Calculated properties

When RhGa₂ (Pnma) is calculated with r²SCAN, the resistivity times mean free path along worst axis is 46.8 ×10⁻¹⁶ Ω m².